Ni4In3Sn3 in P2/c, 2 + 2 superlattice by HSE06 => cell volume per atom 17.8 Å3/atom
HfZrTi<sub>2</sub>Ge<sub>2</sub> in P4mm, 1/1 superlattice by PET-OMAD-S (machine-learned potential) => cell volume per atom 17.5 Å3/atom